formula	symmetry	functional	result	measured
orthorhombic lutetium monosilicide	Cmcm	PBEsol	phonon-limited resistivity at 300 K 19 μΩ cm	resistivity 77 μΩ cm (298 K)
monoclinic CaSnP₂Se₆	Pc	r2SCAN	calculated band gap 1.9 eV	-
tetragonal Mg₃Ga	I4/mmm	r2SCAN	magnetic moment 0.0 μB per atom	-
rhombohedral KHf₃P₄	R3̄m	PBEsol	phonon-limited resistivity at 300 K along the best direction 50.97 μΩ cm; ratio of the highest to the lowest resistivity by direction 6.23; phonon-limited resistivity at 77 K by Ziman's formula 11.54 μΩ cm; rise of the phonon-limited resistivity with temperature at 300 K 0.37 % per K; Drude lifetime of the electrons at 300 K 9.4 fs; plasma energy in PBEsol 2.71 eV	-
monoclinic NaCaBO₃	C2/m	r2SCAN	calculated band gap 3.7 eV	-
tetragonal LiInH₄	I4₁/a	an optimally tuned hybrid (PBE-based)	tuned share of exact exchange at short range 37.1 %; spread of the Wannier function that it's tuned on 1.57 Å²	-
hexagonal ordered MoSe₁.₅S₀.₅	P6̄m2	HSE06	calculated least direct gap 1.90 eV	-
orthorhombic ZrTi₂O	Cmmm	PBEsol	resistivity at 300 K of a square wire 8 nm wide 35.6 μΩ cm	-